ZrMoGe2Si2 (C2/m) / SOGGA (remark: doubtful: it includes the strain energy of another functional's geometry) / formation energy -0.48 eV per atom
LiMg3Sc4Pt4 (P-1) / DFT-PBEsol / formation energy -0.85 eV per atom
LaHfAs2 (R-3m) / DFT-PBEsol / formation energy -1.29 eV per atom
Ti2Rh (I4/mmm) / DFT-HSE06 (remark: doubtful: it includes the strain energy of another functional's geometry) / formation energy -0.77 eV per atom
Y2AlC (R-3m) / DFT-PBEsol / formation energy -0.28 eV per atom
Sc3Li2Zn (P4/mmm) / DFT (LDA) / formation energy 0.01 eV per atom
YHTeSe (Pm) / PET-MAD-S 1.6+D3(BJ) (machine-learned potential) / formation energy -1.15 eV per atom
BaSr2FeO5 (Immm) / DFT-PBEsol (remark: doubtful) / formation energy -2.40 eV per atom
KNaSnPbBr6 (R3) / DFT (LDA) (remark: doubtful: it includes the strain energy of another functional's geometry) / formation energy -1.39 eV per atom
PtCuAl2 (I4/mmm) / rVV10 / formation energy -0.60 eV per atom
lead hafnate (C2/m) / MACE-MPA-0+D3(BJ) (machine-learned potential) / formation energy -2.77 eV per atom
In2GaPSb2 (P3m1) / PBEsol+D3(BJ) / formation energy -0.04 eV per atom
CuAl2AsSe2 (I-4m2) / DFT-PBEsol / formation energy -0.53 eV per atom
Hf2ZrSe3Te3 (P31m) / PET-OMAD-S (machine-learned potential) (remark: doubtful: it includes the strain energy of another functional's geometry) / formation energy -1.08 eV per atom
CsRbCa2Bi2 (P4mm) / DFT (LDA) / formation energy -0.86 eV per atom
IrPdHf2 (Fm-3m) / vdW-DF2 / formation energy -0.82 eV per atom